r2SCAN ΔSCF gives a metal with a share of the trapped electrons at an O vacancy (charge 0) in non-crystalline Ga-Zn oxide of metal composition Ga:Zn = 1:5 (remark: not checked against measurements; a learned potential made the glass) a ΔE_B(Ga 2p) relative to the Ga average in the defect-free film (mean of 4 sites where the atom is Ga) of -0.22 eV, a lowest Ga 2p binding energy shift among 4 Ga sites with respect to the Ga average in the defect-free film of -0.80 eV, a maximum ΔE_B(Ga 2p) over 4 Ga-occupied sites, referenced to the mean for Ga in the defect-free film of 0.06 eV, a Ga 2p XPS BE shift variability between sites where the probed atom is Ga (1 SD, n = 4) of 0.40 eV, a ΔE_B(Zn 2p) relative to the Zn average in the defect-free film (mean of 10 sites where the atom is Zn) of 0.30 eV and a lowest Zn 2p binding energy shift among 10 Zn sites with respect to the Zn average in the defect-free film of -0.43 eV. GGA-PBEsol predicts that the Si_W substitutional defect at the (112) symmetric [1-10]-tilt grain boundary in C11b WSi2 (Γ = 1/0.82 nm⁻² (antisite atoms)) (remark: not checked against measurements; the antisite atom relaxes over 1 Å off that site) has an E_seg,min (from a substitutional site in bulk WSi2, negative if bound) of -2.54 eV. CCSD(T)//ωB97X-D3(BJ) gives gaseous NF2Br (name: bromodifluoroamine) (remark: not checked against measurements; not a one-electron transition, so may not be a spectrum's first strong band) an E(neutral) − E(anion) at the optimised anion geometry (weakly bound fragments) of 3.35 eV. r2SCAN on r2SCAN+rVV10 geometries predicts that an N atom (in C2H8NOSi; bonded to 2 C and Si) of the adsorbed product of the step O-SiH(NMe2)2* + H2O → O-SiH(NMe2)(OH)* + HNMe2 (earlier: SiH(NMe2)3 binds at O-H and loses NMe2 as HNMe2) on amorphous SiO2 surface with OH at an areal density of 4.1 nm⁻² (coverage 0.69 × 10¹⁴ cm⁻²) (remark: one small patch, and a learned potential made the glass; the surface is metastable, as it has a lower form; the product may have lower forms) has a net Bader charge of the nitrogen atom in the ground state of -1.59 e, a net Bader charge of the core-ionized nitrogen atom, core-hole charge included of -1.34 e and a screening electrons gained by the adsorbate with the core hole (Bader count, which overstates charge transfer) of 0.09.